First-principles data

With DFT-r2SCAN, we obtain for the recoil ejection of H from the surface of initially clean Si(100)-p(2×2) (asymmetric dimers) with 5.1 H/nm² added (outermost H coordinated to 1 Si of the surface, kicked straight out along the normal, lateral cell area 1.18 nm², 0 K) an initial length of the H–Si bond to the surface of 1.49 Å and a Bader charge on the kicked H atom before the kick of -0.61 e.